First-principles data

gas-phase dissociation BCl2(OiPr) → BCl(OiPr) + Cl by r2SCAN-D4//ωB97X-D3(BJ) (remark: not checked against measurements) -> bond dissociation energy at 0 K 5.01 eV
TaF4Cl → TaF4 + Cl (gas phase) by B2GP-PLYP-D3(BJ)//ωB97X-D3(BJ) (remark: not checked against measurements) -> bond dissociation energy at 0 K 4.31 eV
gas-phase dissociation n-C5H12 → CH3CHCH2CH2CH3 + H, parent molecule: pentane by r2SCAN-D4//ωB97X-D3(BJ) (remark: not checked against measurements) -> bond dissociation energy at 0 K 3.91 eV
gas-phase dissociation RhCp(PH3) → Rh(PH3) + Cp by ωB97M-V//ωB97X-D3(BJ) (remark: not checked against measurements; a ground state's spin is unsure) -> bond dissociation energy at 0 K 2.78 eV
the gas-phase dissociation MnCp2 → MnCp + Cp by r2SCAN-D4//ωB97X-D3(BJ) (remark: not checked against measurements; a ground state's spin is unsure) -> bond dissociation energy at 0 K 2.92 eV
the gas-phase dissociation Hf(MeCp)2Me(OMe) → Hf(MeCp)2Me + OCH3 by r2SCAN-D4//ωB97X-D3(BJ) (remark: not checked against measurements) -> bond dissociation energy at 0 K 4.43 eV
gas-phase dissociation AlCl(NHMe) → Al(NHMe) + Cl by CCSD(T)//ωB97X-D3(BJ) (remark: not checked against measurements) -> bond dissociation energy at 0 K 3.31 eV
loss of OH from WO(OH)2 to give WO(OH) in the gas phase by B2GP-PLYP-D3(BJ)//ωB97X-D3(BJ) (remark: not checked against measurements) -> bond dissociation energy at 0 K 5.41 eV
gas-phase dissociation InMe2(OH) → InMe(OH) + CH3 by PBE0-D3(BJ)//ωB97X-D3(BJ) (remark: not checked against measurements) -> bond dissociation energy at 0 K 2.52 eV
RhBr2 → RhBr + Br (gas phase) by PBE0-D3(BJ)//ωB97X-D3(BJ) (remark: not checked against measurements) -> bond dissociation energy at 0 K 2.67 eV
gas-phase dissociation WF6(SMe2) → WF6 + Me2S by r2SCAN-D4//ωB97X-D3(BJ) (remark: not checked against measurements) -> bond dissociation energy at 0 K 0.21 eV
the gas-phase dissociation RuH2(CO) → RuH(CO) + H by PBE0-D3(BJ)//ωB97X-D3(BJ) (remark: not checked against measurements) -> bond dissociation energy at 0 K 2.78 eV